Compound	System	Theory	Remark	Quadrupole coupling C_Q of ⁷¹Ga [MHz]
amorphous InGaZnO4 of low density (5.53 g/cm³)	Ga atom (bonded to 4 O; 3.61 Å from the defect) at an O vacancy (charge +2; the missing O was bonded to 2 In and 2 Zn; nearest metals In at 2.0 Å, Zn at 2.5 Å, In at 2.6 Å, Zn at 3.1 Å and Zn at 3.3 Å)	HSE06 on r2SCAN geometries	such values missed their lab check; a learned potential made the glass; includes a lasting rearrangement of the glass; the sign means little, as η is near 1	14.6